First-principles data

formula; symmetry; system; theory; remark; result
YCoSi; P4/nmm; (100) surface, 9.8 Å film; HSE06; doubtful: it includes the strain energy of another functional's geometry; surface formation energy 1.78 J m⁻²
tetragonal V8Ir (100) surface; I4/mmm; 17.8 Å thin film; r2SCAN; -; "mean nearest-neighbour distance 2.518 Å; film thickness (nucleus to nucleus) 16.41 Å; minimum interatomic distance 2.368 Å"
orthorhombic TlCuHfSe3; Cmcm; Zn substituting for Cu (Zn(Cu)), 1 of 6 replaced; MACE-MPA-0 (machine-learned potential); -; energy of substitution -0.52 eV
rhombohedral Y8As4PSe3; R-3m; neutral Y vacancy defect (Vac(Y)) (next to 3 As, 1 P and 2 Se), 32 atoms per supercell, pure elements as reference; SevenNet-0 (machine-learned potential); -; formation energy E_f 3.07 eV
tetragonal CaMgLaAg (110) surface; P4mm; 10.6 Å thin film; r2SCAN; -; "mean nearest-neighbour distance 3.168 Å; film thickness (nucleus to nucleus) 8.259 Å; minimum interatomic distance 3.058 Å"
CuHg2BSe4; I-4; -; BLYP; -; calculated highest occupied to lowest unoccupied eigenvalue gap 0.000 eV
hexagonal BaTlSb; P63mc; -; HSE06; -; calculated bandgap energy 1.14 eV
orthorhombic CsAlSe2; Ama2; Pb substituting for Al (Pb(Al)), 1 of 8 replaced; r²SCAN0; -; "calculated maximum gap around the Fermi energy 2.341 eV; calculated highest occupied to lowest unoccupied eigenvalue gap 1.922 eV; total magnetization of the cell 1 μB; maximum local spin moment 0.225 μB"